DFT results

crystal, case, method, remark, barrier height from the molecule's lowest-energy configuration adjacent to the bond [eV]
amorphous phase of MgSiO3, "reaction Mg-O + H2 → Mg-H + H-O of one molecule with one Mg-O bond, one site picked for a low TS, d(Mg–O) = 2.01 Å, CN(attacked Mg) = 4 O, CN(leaving O) = 1 Si + 3 Mg, angles to the bond at O = 88°, 91°, 122°", r2SCAN+rVV10, "barely checked against measurements; a learned potential made the glass; other bonds change too; probably about 0.2 eV too low, to judge by coupled cluster on molecules; the search is unsure in glasses with a metal; a higher saddle may lie on the way", 0.84
amorphous SiOCN containing 11 atomic percent hydrogen (modeled as Si40O40N18C10H14), "reaction Si-O + H2S → Si-SH + H-O of one molecule with one Si-O bond, for the bond that gave the lowest TS in the search", r2SCAN+rVV10, "barely checked against measurements; the glass is a bond-switching model; probably about 0.2 eV too low, to judge by coupled cluster on molecules", 1.53